DFT results

| compound | functional | Eckart tunneling factor at the highest transition state (100 °C) | Eckart tunneling factor at the highest transition state (200 °C) | Eckart tunneling factor at the highest transition state (300 °C) | Eckart tunneling factor at the highest transition state (400 °C) |
|---|---|---|---|---|---|
| gas-phase insertion Pt(CH3)3Cp + SiHCl → Pt(SiHClCH3)(CH3)2Cp | ωB97M-V//ωB97X-D3(BJ) | 1 | 1 | 1 | 1 |